Simulation summary

r²SCAN+U predicts that triclinic Mn2FeMoO6 (P1, No. 1) has a density of 5.29 g/cm^3 and a decomposition energy (negative if stable) of 87 meV/atom.